First-principles data

Formula & Space group & System & Theory & Result \\
\hline
NaCl-type zinc telluride & - & - & revPBE & density of states within about 0.2 eV of the Fermi energy 0.470 states/eV per atom; average v$_F$ 5.601 10⁵ m/s \\
orthorhombic ordered Hf$_{0.25}$Ti$_{0.75}$N & Cmmm & biaxially strained by +3% in the (100) plane, cell otherwise fixed & r2SCAN & density of states within about 0.2 eV of the Fermi energy 0.439 states/eV per atom; energy relative to the unstrained structure 35.61 meV/atom; average in-plane stress (tensile positive) 18.00 GPa \\